| formula | case | functional | remark | result |
|---|---|---|---|---|
| thermal ABC-type ALD of Al₃Ti (A = TiCl₄, B = AlI₃, C = H₂) on Al-terminated Al₃Ti(110) | doses: 10 Pa for 2 s then 100 Pa for 10 s then 100 Pa for 10 s, with 5 s purges | a mean-field microkinetic model on r2SCAN+rVV10//rev-vdW-DF2 (worse than guessing on published processes) | this model missed its lab check; no growth of Al3Ti; that may be false, as this functional puts deposition too far uphill | net Al loading per cycle at T = 100 °C 0.00 atoms/nm²; net Ti loading per cycle at T = 100 °C 0.00 atoms/nm² |
| thermal ALD of RuAl on Al-terminated RuAl(100) from Ru(acac)2(CO)2, then Al(CH3CH(CH2)CH3)3 | doses: 10 Pa for 2 s then 100 Pa for 10 s, with 5 s purges, acac: acetylacetonate | a mean-field microkinetic model on optB88-vdW//rev-vdW-DF2 (worse than guessing on published processes) | this model missed its lab check; the model has no sink for the precursor's carbon, so any that stays limits growth; no growth of RuAl, with solid C favoured; that may be false, as this functional puts deposition too far uphill; the co-reactant alone keeps depositing its own metal | net Al loading per cycle at T = 100 °C 0.00 atoms/nm²; net Ru loading per cycle at T = 100 °C 0.00 atoms/nm² |
| thermal TiAl ALD with the precursor Ti(CH₃)Cl₃ followed by the co-reactant Al(C₂H₅)₃ on aluminum-terminated γ-phase TiAl(110) | doses: 10 Pa for 2 s then 100 Pa for 10 s, with 5 s purges | a mean-field microkinetic model on r2SCAN+rVV10//rev-vdW-DF2 (worse than guessing on published processes) | this model missed its lab check; growth from the precursor alone may be false; the model has no sink for the precursor's carbon, so any that stays limits growth; saturation is unsure, as dense layers rebuild the surface; the slab's lower magnetic state isn't used; self-limited growth, with solid TiC favoured; the precursor alone deposits more if its residues can form a compound | net Al loading per cycle at T = 300 °C 3.0 atoms/nm²; net Ti loading per cycle at T = 300 °C 3.0 atoms/nm² |
| thermal ALD cycle CoCl₂ → purge → Al(CH₃)₂Cl → purge → H₂ → purge for CoAl on the Al/Co-terminated (110) surface of CoAl | doses: 10 Pa for 2 s then 100 Pa for 10 s then 100 Pa for 10 s, with 5 s purges | a mean-field microkinetic model on optB88-vdW//rev-vdW-DF2 (worse than guessing on published processes) | this model missed its lab check; growth from the precursor alone may be false; self-limited growth, off the film's composition | net Al loading per cycle at T = 200 °C 1.5 atoms/nm²; net Co loading per cycle at T = 200 °C 8.3 atoms/nm²; net Al loading per cycle at T = 300 °C 2.5 atoms/nm²; net Co loading per cycle at T = 300 °C 9.8 atoms/nm²; net Al loading per cycle at T = 400 °C 3.1 atoms/nm²; net Co loading per cycle at T = 400 °C 12 atoms/nm² |
| thermal ABC-type ALD of Al₃Ta (A = Ta(CH₃)₃Cl₂, B = Al(CH₃)₂Cl, C = H₂) on Al-terminated Al₃Ta(110) | doses: 10 Pa for 2 s then 100 Pa for 10 s then 100 Pa for 10 s, with 5 s purges | a mean-field microkinetic model on r2SCAN+rVV10//rev-vdW-DF2 (worse than guessing on published processes) | this model missed its lab check; growth from the precursor alone may be false; the model has no sink for the precursor's carbon, so any that stays limits growth; saturation is unsure, as dense layers rebuild the surface; no growth of Al3Ta, with solid TaC favoured; that may be false, as this functional puts deposition too far uphill; not yet steady | net Al loading per cycle at T = 200 °C -0.0087 atoms/nm²; net Ta loading per cycle at T = 200 °C 0.010 atoms/nm² |
| thermal ALD of Al3Sc on Al/Sc-terminated Al3Sc(111) from Sc(Me-amd)Cp2, then Al(N(CH3)2)3, then H2 | doses: 10 Pa for 2 s then 100 Pa for 10 s then 100 Pa for 10 s, with 5 s purges, Me-amd: N,N'-dimethylacetamidinate | a mean-field microkinetic model on RPBE//rev-vdW-DF2 (worse than guessing on published processes) | this model missed its lab check; the model has no sink for the precursor's carbon, so any that stays limits growth; saturation is unsure, as dense layers rebuild the surface; no growth of Al3Sc; that may be false, as this functional puts deposition too far uphill; not yet steady | net Al loading per cycle at T = 300 °C 0.00 atoms/nm²; net Sc loading per cycle at T = 300 °C 0.00 atoms/nm²; net Al loading per cycle at T = 400 °C 0.00 atoms/nm²; net Sc loading per cycle at T = 400 °C 0.00 atoms/nm² |
| thermal ALD of RhAl on Al/Rh-terminated RhAl(110) from Rh(acac)3, then AlH(CH3)2 | doses: 10 Pa for 2 s then 100 Pa for 10 s, with 5 s purges, acac: acetylacetonate | a mean-field microkinetic model on optB88-vdW//rev-vdW-DF2 (worse than guessing on published processes) | this model missed its lab check; the model has no sink for the precursor's carbon, so any that stays limits growth; no growth of RhAl, with solid C favoured; that may be false, as this functional puts deposition too far uphill | net Al loading per cycle at T = 100 °C 0.00 atoms/nm²; net Rh loading per cycle at T = 100 °C 0.00 atoms/nm² |
| thermal ALD of CuAl2 on Al-terminated θ-CuAl2(001) from Cu(hfac)2, then AlCl3, then H2 | doses: 10 Pa for 2 s then 100 Pa for 10 s then 100 Pa for 10 s, with 5 s purges, hfac: hexafluoroacetylacetonate | a mean-field microkinetic model on RPBE//rev-vdW-DF2 (worse than guessing on published processes) | this model missed its lab check; the precursor already loosens a ligand as it lands; the model has no sink for the precursor's carbon, so any that stays limits growth; saturation is unsure, as dense layers rebuild the surface; no growth of CuAl2, with solid C favoured; that may be false, as this functional puts deposition too far uphill | net Al loading per cycle at T = 100 °C 0.00 atoms/nm²; net Cu loading per cycle at T = 100 °C 0.00 atoms/nm² |